First-principles data

## ordered Hf0.4Zr0.6Se2 in No. 166
GGA-PBE results
formation energy per atom: -1.02 eV per atom